Calculated properties

## zincblende ZnO with 33.3% Ca cation substitution, 0 GPa, Zn₃₂Ca₁₆O₄₈ quasirandom supercell, single configuration
DFT-r2SCAN results
remark: not checked against measurements
a-axis length: 4.748 angstrom

## clean Ru(0001), reaction nPrCOOH → C4H7O2* + H* (by C-H scission; nPrCOOH = butanoic acid), supercell area 1.01 nm², p_gas = 10 Pa
transition-state theory on optB88-vdW//r²SCAN+rVV10 results
remark: r2SCAN+rVV10 missed its lab check on sticking probabilities
Arrhenius parameter E_a for the rate constant from the adsorbed state at 250 °C: 0.39 eV
lg(k/s⁻¹) for the reaction starting from the adsorbed state, 250 °C: 8.2
log10(k_−1/s⁻¹) for the reverse step at 250 °C: 5.7
decadic logarithm of the reaction probability per incident molecule at 250 °C: 0.0

## 2H-WS2 (space group P63/mmc), interstitial F, in the growth that favours it most, with chemical potentials relative to the elements of -2.94 eV for F
r²SCAN+rVV10 with HSE06 band edges results
remark: a lower state may be missing; not checked against measurements
ΔE_f(q = +1) with the Fermi energy at the VBM: 2.72 eV
ΔE_f(q = -1) with the Fermi energy at the VBM: 2.69 eV
formation energy ΔE_f with the Fermi level at the center of the bandgap: 1.90 eV

## otherwise H-terminated Si(001)-(2×1), reaction SiCl2(g) → SiCl2* (addition to dangling bonds; the Si atom bridges the two sites) at the two atoms of one dimer (bare Si and bare Si), A = 2.36 nm² per surface cell
transition-state theory on RPBE//r²SCAN+rVV10 results
remark: r2SCAN+rVV10 missed its lab check on barriers; a lower path may exist
log10 k_ads→TS (k in s⁻¹) at 400 °C: 6.8
log10 k_ads→TS (k in s⁻¹) at 600 °C: 8.1
log10 k_ads→TS (k in s⁻¹) at 800 °C: 8.9
log10 k_ads→TS (k in s⁻¹) at 1000 °C: 9.4

## Cu (space group No. 225), freestanding (111) thin film (t = 1.86 nm), 9 atomic planes, ordered array of 9 F adatoms per nm² on the upper surface
RPBE on rescaled r²SCAN geometries results
remark: this method missed its lab check on elements' work functions
mean work function φ (upper and lower surfaces): 5.53 eV

## one Pt atom on free-standing monolayer 1H-MoS2 with two neighbouring empty S columns
rev-vdW-DF2 on r²SCAN+rVV10 geometries results
remark: not checked against measurements; leaving the opening costs more
energy barrier for passing through the monolayer from the landing site: 1.51 eV

## interstitial F in amorphous InGaZnO4, charge -1, as a fluoride ion, with F bonded to In at 2.12 Å, Zn at 2.23 Å, In at 2.28 Å
DFT-r2SCAN results
remark: a learned potential made the glass
largest harmonic vibrational wavenumber with only the defect atoms free to move: 419 cm⁻¹
q_Bader of that F: -0.80 e

## tetragonal (P42/nmc) ZrO2 with Ga on 6.25% of the cation sites and compensating vacancies on 1.56% of the O sites, clamped to the polar phase's (001) plane at -2% biaxial strain, in its own lowest orientation, one quasi-random Zr30Ga2O63 cell
r²SCAN+rVV10 results
remark: not checked against measurements
shortest pseudocubic lattice parameter: 4.950 angstrom
intermediate edge length of the pseudocubic cell: 5.113 angstrom
longest cell edge in the pseudocubic setting: 5.156 angstrom

## transformation of Ti(OH)₃(OHf(OH)₃) into HfCl(OH)₃ and Ti(OH)₄ by reaction with HCl under aqueous conditions, un-ionized molecules at 1 M in pure water, without explicit solvation
ωB97M-V/C-PCM//B3LYP-D4 results
remark: checked against only a few measurements
ΔG_rxn at 25 °C: -32.1 kJ mol⁻¹

## tin solute at the Σ5 (210)[001] coincidence-site-lattice symmetric tilt boundary in bcc molybdenum, solute coverage of one atom per 0.89 nm²
RPBE results
remark: the same calculation in r2SCAN missed its lab check
segregation energy at the most stable site, relative to a substitutional site in bulk Mo (negative = favorable segregation): -0.88 eV

## wurtzite AlN co-doped with Zn (16.7% of cation sites) and Si (16.7% of cation sites), (0001) layer biaxially strained by +1%, one quasi-random Al₃₂Zn₈Si₈N₄₈ structure, one polar domain
DFT (LDA) results
remark: not checked against measurements
piezoelectric tensor element e33: 1.51 C m⁻²
piezoelectric tensor element e31: -0.52 C m⁻²
piezoelectric tensor element e15: -0.30 C m⁻²
e31,f piezoelectric coefficient of a substrate-clamped film: -0.98 C m⁻²

## gaseous HfCl4, name: hafnium tetrachloride
ωB97M-V without VV10//ωB97X-D3(BJ) results
remark: not checked against measurements
orientationally averaged static electronic polarizability: 13.9 Å^3

## Si site occupied by La in a stack of amorphous SiO₂ between two Mo(110) contacts with an extra 1.8 O per nm², interface #1, 8.7 Å from the electrode's outermost atomic layer, in amorphous SiO₂, CN = 4 (O), 8.9×10¹³/cm²
DFT-HSE06 results
remark: one site in one model; includes a wider rearrangement of the stack; a lone defect's would differ; a hybrid's energy for a metal is a doubtful reference; not checked against measurements
formation energy at the electrode's Fermi level (against double hcp La and Si): 0.98 eV

## amorphous multicomponent oxide with In, Ga and Zn cations in a mole ratio of 2:3:1, Zn atom (bonded to 4 O at 1.90 to 2.09 Å), quenched sample no. 1, free of defects
LAK on r²SCAN geometries results
remark: such values missed their lab check; a learned potential made the glass
⁶⁷Zn quadrupole coupling constant (C_Q): 26.1 MHz

## [Ge(HO₂)(OH)₅]²⁻ anion in water, octahedral, singlet, ligand bound by 1 O, protonated at O; ligand, in any protonation state: peroxide
B3LYP-D4/C-PCM with no outer waters results
O–H bond length for the most positively charged H: 0.969 angstrom
ZPE: 218.5 kJ mol⁻¹
Ge coordination number: 6

## isolated neutral B–In diatomic system, state: lowest found, energy reference: free atoms
scalar-relativistic PBE0 results
remark: not checked against measurements
interatomic potential at 0.9 Å: 68.93 eV
interatomic potential at 1 Å: 44.51 eV
interatomic potential at 1.1 Å: 29.28 eV
interatomic potential at 1.2 Å: 19.28 eV
interatomic potential at 1.3 Å: 12.48 eV
interatomic potential at 1.4 Å: 7.752 eV